* KAgZrS3 (Cmcm): r²SCAN mean atomic volume 23.1 A^3/atom
* ScLi3Br6 (No. 5): HSE calculated E_gap 4.53 eV
* Al9HfTb2 (No. 123): r²SCAN root-mean-square Fermi speed ⟨v_F²⟩^(1/2) 8.88 10⁵ m/s, unscreened plasma frequency along a 5.21 eV, ħω_p,b 5.21 eV, ω_p (E ∥ c) 4.85 eV
* tetragonal double perovskite WCaSr2O6, (110) facet: r²SCAN (remark: from the mean of two faces 0.9 eV apart; the crystal distorts in a learned potential) semilocal EA 2.02 eV, depth of the valence band maximum below the vacuum level in semilocal DFT 5.57 eV
* ZrAl2Ge (I4/mmm), (110) surface: r²SCAN electron work function 4.10 eV
* KPtN (P42/mmc), neutral N vacancy: r²SCAN total magnetic moment difference (cell with one vacancy minus perfect cell) 2.88 Bohr magnetons
* Bi2HgAc (No. 129): GGA-PBEsol magnetic moment per atom 0.00 μ_B/atom
* WZrSi (No. 62), (001) facet: r²SCAN surface energy σ 2.62 J m⁻²
* GdScO2 (R-3m): r²SCAN mean atomic volume 17.4 A^3/atom
* ZrBa4O6 (No. 167), oxygen vacancy (VO): the study of a defect (r2SCAN, against HSE06's band edges) mid-gap defect formation energy in the most favourable chemical-potential limit -0.97 eV
* Cd2Rb2O3 (No. 14): r²SCAN mean atomic volume 19.4 A^3/atom
* NiIr2 (Immm): r²SCAN lowest antisite pair formation energy 0.56 eV
* CuTbOS (No. 129): r²SCAN (remark: no self-trapped carrier was found) STH binding energy 0.00 eV
* Ba8Bi16O47S (Cm): HSEsol mean atomic volume 17.0 A^3/atom
* hexagonal Y3Ge5 (No. 190): r²SCAN bulk modulus B 82 GPa
* Ag2HgSiSe4 (I-42m): r2SCAN+rVV10 mean atomic volume 25.4 A^3/atom